DFT results

| formula | case | functional | remark | result |
|---|---|---|---|---|
| clean Mo(110) surface | reaction MoO2Cl2 → MoO2Cl* + Cl* at a full inhibitor layer of 2,2,6,6-tetramethyl-3,5-heptanedione (enol) (bound by Hthd → C11H19O2* + ½ H2; 1.3 per nm²), less one molecule per cell,, 1.54 nm² slab cell, gas phase at 10 Pa | transition-state theory on rev-vdW-DF2//r2SCAN+rVV10 | not checked against measurements; an upper limit; with estimated vibrations | log10 of the net rate per site in s⁻¹ at 250 °C, ignoring competing reactions 4.2; log10 of the net rate per site in s⁻¹ at 400 °C, ignoring competing reactions 4.2; log10 of the net rate per site in s⁻¹ at 550 °C, ignoring competing reactions 4.1 |
| bare W(110) | reaction Hf(NMe2)4 → C8H23HfN4* + H* (by C-H scission; Hf(NMe2)4 = tetrakis(dimethylamido)hafnium) at a full inhibitor layer of butanal (bound by butanal → C4H7O* + ½ H2; 4.0 per nm²), 1.48 nm² cell, gas at 10 Pa | transition-state theory on r2SCAN+rVV10 | not checked against measurements; a product has no bond to the surface, and might desorb; an unconfirmed saddle; assumes that the H is carried off; with estimated vibrations | log10 of the net rate per site in s⁻¹ at 150 °C, ignoring competing reactions -13.7; log10 of the net rate per site in s⁻¹ at 250 °C, ignoring competing reactions -12.4; log10 of the net rate per site in s⁻¹ at 350 °C, ignoring competing reactions -11.4 |